DFT results

Compound; Symmetry; Case; Functional; Remark; Result
SbSiSe3; R-3, No. 148; -; r2SCAN+rVV10; -; "exfoliation energy 16.4 meV/Å²; exfoliation energy 64 meV/atom; layer ionisation energy 5.58 eV"
monoclinic ZrO2; P21/c; Ga on Zr's site next to Si on Zr's site; PBE0; -; "binding energy (positive if they attract) (Ga_Zr(0) + Si_Zr(0) → Ga_Zr–Si_Zr(0)) 0.95 eV; binding energy (positive if they attract) (Ga_Zr(-1) + Si_Zr(0) → Ga_Zr–Si_Zr(-1)) 0.72 eV"
Cu2MgSiSeS3; Cm, No. 8; V(Se) center; r2SCAN with HSE06 band edges; -; "zero phonon line (electron capture at charge +2) 1.77 eV; relaxation energy (electron capture at charge +2) 0.44 eV; mean phonon energy (electron capture at charge +2) 34 meV; lower bound on the Huang Rhys factor (electron capture at charge +2) 13.2; classical barrier to nonradiative capture (electron capture at charge +2) 0.99 eV; emission peak if radiative (electron capture at charge +2) 1.33 eV"
La2Mg4RhIr; Amm2; (010) surface, ending in La2Mg4RhIr over La2Mg4RhIr; DFT-r2SCAN; -; "outer atoms move out from slab middle (Ir) -0.32 Å; outer atoms move out from slab middle (Mg) 0.04 Å; outer atoms move out from slab middle (Rh) -0.16 Å; outer atoms move out from slab middle (La) -0.05 Å"
bixbyite Y2O3; -; Zn(Y) center; DFT-r2SCAN; -; metastable transition level above valence band (-1/-2) 4.80 eV
C15 UMn2(100) surface; -; outermost layer half a plane of Mn, subsurface U; DFT-r2SCAN; -; tensile surface stress averaged over directions 0.5 N/m
wurtzite AlN; P63mc; B on Al's site next to S on N's site; DFT-HSE06; shallow levels aren't counted; "highest stable charge 1 e; lowest stable charge -1 e"
HoPdBi; F-43m; (110) surface, ending in HoPdBi over HoPdBi; DFT-r2SCAN; -; "outer atoms move out from slab middle (Ho) -0.13 Å; outer atoms move out from slab middle (Pd) -0.16 Å; outer atoms move out from slab middle (Bi) 0.19 Å"
Ca2Mg2GeSi; P4mm; interstitial H; r2SCAN with HSE06 band edges; -; "transition level above valence band (0/-1) 0.01 eV; transition level below conduction band (0/-1) 0.48 eV"
Sr2MnTe2F2(110) surface; P-4m2, No. 115; outermost layer Sr2Te2, subsurface MnF2, from the bulk band edges; DFT-HSE06; -; electron affinity 2.49 eV
K3SmAs2S8(11-1) surface; C2/c, No. 15; outermost layer K, subsurface half a plane of K and 3 S, from the bulk band edges; DFT-HSE06; 4f levels left out; electron affinity 2.12 eV
Zn2Ti3O8(110) surface; P4_332, No. 212; outermost layer half a plane of Ti2O4, subsurface 2 O; DFT-r2SCAN; -; "filled surface states above valence top 0.18 eV; tensile surface stress averaged over directions -0.8 N/m"
3R-AgRhO2; -; Rh(Ag) center; DFT-HSE06; -; "transition level above valence band (+1/0) 0.23 eV; transition level below conduction band (+1/0) 1.88 eV; transition level above valence band (0/-1) 1.54 eV; transition level below conduction band (0/-1) 0.56 eV"
MnP-type FeAs(100) surface; Pnma, No. 62; outermost layer As, subsurface As and, on the other side, outermost layer 2 Fe, subsurface As; DFT-r2SCAN; -; "mean surface energy 1.66 J/m²; mean tensile surface stress averaged over directions 1.2 N/m"
AgGaSeS(11-1) surface; Cc, No. 9; outermost layer Ag, subsurface S, from the bulk band edges; DFT-HSE06; -; electron affinity 4.09 eV
In2SeS2; I41md; (110) surface, ending in In over half a plane of S and Se, from the bulk band edges; DFT-HSE06; -; electron affinity 3.70 eV
alpha-GaN; -; F(i)-Mn(Ga); DFT-HSE06; Mn_Ga–F_i can rearrange into a lower defect; "transition level above valence band (-1/-2) 2.99 eV; transition level below conduction band (-1/-2) 0.21 eV"
K5AgO2S; P4/mmm, No. 123; V(S) center, in the growth that favours it most; r2SCAN+rVV10 with HSE06 band edges; further charges may be stable; "formation energy with Fermi level at valence band top (charge +2) -1.87 eV; formation energy with Fermi level at valence band top (charge +1) -0.65 eV; formation energy with Fermi level at valence band top (charge 0) 1.47 eV"
beta-pyrochlore RbOs2O6(210) surface; -; outermost layer O, subsurface RbO2, O and Os2O2; DFT-r2SCAN; -; work function 5.32 eV
MgHg4S5; I-4m2; (1110) surface, ending in MgHg4S5 over MgHg4S5, from the bulk band edges; DFT-HSE06; -; electron affinity 5.24 eV
TmP5(10-1) surface; P2_1/m, No. 11; outermost layer 2 P, subsurface TmP2, from the bulk band edges; DFT-HSE06; 4f levels left out; ionization energy 6.12 eV
3R-NbSe2; R3m, No. 160; dilute B(Se) center; r2SCAN+rVV10; -; "heat of solution at saturation 2.92 eV; change of volume 0.8 Å³ per solute atom"
α-Mg3As2; -; C(As) center, site 8a at 0 0 0; DFT-HSE06; further charges may be stable; "transition level above valence band (0/-1) 0.13 eV; transition level below conduction band (0/-1) 1.92 eV"
ZrHTeI; R3m, No. 160; -; r2SCAN+rVV10; -; "layer strain when freed 0.0 %; layer spacing in the crystal 7.48 Å; shortest contact between layers 4.10 Å"
CrRhAs; P-62m, No. 189; -; DFT-r2SCAN; -; net magnetic moment 0.00 μB/atom
SrSnV2O8; C2/c, No. 15; Vac(Sr) center; r2SCAN with HSE06 band edges; further charges may be stable; "transition level above valence band (+2/0) 0.87 eV; transition level below conduction band (+2/0) 3.98 eV; transition level above valence band (0/-1) 1.44 eV; transition level below conduction band (0/-1) 3.42 eV; transition level above valence band (-1/-2) 1.63 eV; transition level below conduction band (-1/-2) 3.23 eV"
ScTaO4; Pnc2, No. 30; W(Ta) center; DFT-HSE06; -; "transition level above valence band (+1/0) 3.56 eV; transition level below conduction band (+1/0) 1.68 eV; transition level above valence band (0/-1) 4.37 eV; transition level below conduction band (0/-1) 0.87 eV; transition level above valence band (-1/-2) 4.84 eV; transition level below conduction band (-1/-2) 0.40 eV"
4H-SiC; -; Co(C) center, site 2a at 0 0 0.19; r2SCAN with HSE06 band edges; -; "zero phonon line (hole capture at charge 0) 2.38 eV; relaxation energy (hole capture at charge 0) 0.64 eV; mean phonon energy (hole capture at charge 0) 55 meV; lower bound on the Huang Rhys factor (hole capture at charge 0) 11.6; classical barrier to nonradiative capture (hole capture at charge 0) 1.19 eV; emission peak if radiative (hole capture at charge 0) 1.74 eV"
YCo3O6; C2/m, No. 12; O(i) center; r2SCAN with HSE06 band edges; further charges may be stable; "zero phonon line (hole capture at charge -1) 2.09 eV; relaxation energy (hole capture at charge -1) 0.43 eV; mean phonon energy (hole capture at charge -1) 35 meV; lower bound on the Huang Rhys factor (hole capture at charge -1) 12.3; classical barrier to nonradiative capture (hole capture at charge -1) 1.59 eV; emission peak if radiative (hole capture at charge -1) 1.66 eV"
Cd3Zn2TeSe4(100) surface; Imm2, No. 44; outermost layer Cd3Zn2TeSe4, subsurface Cd3Zn2TeSe4, from the bulk band edges; DFT-HSE06; -; ionization energy 5.65 eV
BaGaAlTe4; P4/nbm; Mg on Ga's site; r2SCAN+rVV10 with HSE06 band edges; further charges may be stable; "transition level above valence band (0/-1) 0.38 eV; transition level below conduction band (0/-1) 1.29 eV"
SrAgBiSe3(10-1) surface; P2_1/m, No. 11; outermost layer Sr, subsurface Se, from the bulk band edges; r2SCAN+rVV10; -; ionization energy 3.59 eV